Computed values

Co₂Cr in C2/m, #12, lattice fixed to that of CrRh₂ by HSE06 → D(E) averaged from about 0.4 eV below to about 0.4 eV above E_F 0.382 states/eV per atom, spin polarisation near the Fermi level -13.92 %, maximum site-projected spin moment 3.838 Bohr magnetons
Ga6N2P3As in P3m1, +3% biaxial strain in the (0001) plane by r2SCAN-L → D(E) averaged from about 0.4 eV below to about 0.4 eV above E_F 0.054 states/eV per atom, strain energy E_s 18.54 meV per atom, half-trace of the in-plane stress tensor (compression negative) 5.256 GPa
CdTe₅ in P2/m, #10, lattice fixed to that of MnTe₅ by r2SCAN → D(E) averaged from about 0.4 eV below to about 0.4 eV above E_F 0.410 states/eV per atom, maximum zone-centre phonon frequency ω_max of the modelled cell 139.5 1/cm
Ta₆C₅ in C2/m, #12 by HSE06 → D(E) averaged from about 0.4 eV below to about 0.4 eV above E_F 0.265 states/eV per atom